amorphous InGaZnO4 of low density (4.75 g/cm³), O atom (bonded to 1 In and 2 Zn; 3.29 Å from the defect) at interstitial H (charge -1; as H on metal; nearest metals In at 1.7 Å, Zn at 2.8 Å, Ga at 3.6 Å and Ga at 3.8 Å)
functional: LAK on r2SCAN geometries
remark: such values missed their lab check; a learned potential made the glass; usually not the lowest form at this charge
quadrupole coupling C_Q of ¹⁷O: 4.42 MHz